Simulation summary

| Crystal | System | Functional | Remark | IR intensity increase ΔI per cell, as one line of the same peak height [km/mol] |
|---|---|---|---|---|
| bare silicon (001) surface with a 2×1 reconstruction | gain peak (mostly the scissor of BH2 bonded to Si) in the infrared difference spectrum (after less before, reacting groups only, field normal to the surface, 20 cm-1 line width) of the step BH3(g) → BH2* + H* (at the two atoms of one dimer (bare Si and bare Si)), in-plane cell area of 2.4 nm² | r2SCAN+rVV10 | not checked against measurements; this method's intensities are noisy on Si and Ge, and weak ones by twofold or more; the product may have lower forms | 15 |